Simulation summary

α-cristobalite SiO2(101) with 4.9 single silanols per nm², reaction Mg-O-H* + GaMe3 → Mg-O-GaMe2* + CH4 (next cycle's ligand exchange; following O-H* + MgCp2 → O-Mg(C5H5)* + CpH and then O-Mg(C5H5)* + H2O → O-Mg(OH)* + CpH; the grafted Mg is bonded to two O and one OH of the surface), 1.63 nm² cell
functional: rev-vdW-DF2//r2SCAN+rVV10
remark: r2SCAN+rVV10 missed its lab check on barriers; a higher saddle may lie on the way; the starting surface has a lower form
activation barrier (from the adsorbed state): 1.16 eV
transition-state energy (relative to the separated reactants): 0.11 eV
reverse barrier (from the adsorbed products): 1.37 eV